Simulation summary

Within DFT-r2SCAN, the (010) surface plane of orthorhombic Sn2LaSe2I3 (#63) is found to have a γ_surf of 0.05 J/m^2.